Simulation summary

Al8SiCN4S2 (Amm2) was studied in DFT (r2SCAN), where its calculated electronic band gap equals 0.00 eV. Within DFT (r2SCAN), the Ta_Bi defect in bismuth oxytelluride (Bi2O2Te) (I4/mmm) (substituted fraction x = 1/10) is found to have a density of states within about 0.4 eV of the Fermi energy of 0.222 states/eV per atom.